Computed values

compound	symmetry	theory	result
scandium cobalt silicide Sc2Co3Si	P63/mmc	r²SCAN with spin–orbit coupling	Sc orbital moment for magnetization along the c axis -0.010 Bohr magnetons
copper aluminum chromium sulfide CuAlCr4S8	F-43m	r²SCAN with spin–orbit coupling	Cr orbital moment for magnetization along the c axis -0.016 Bohr magnetons; orbital magnetic moment of chromium with spins along the a axis -0.016 Bohr magnetons